Simulation summary

WMoS4, V_S^× center (next to 2 Mo and 1 W) in a sheet, 36-atom supercell
functional: DFT-PBE
electron affinity: 4.69 eV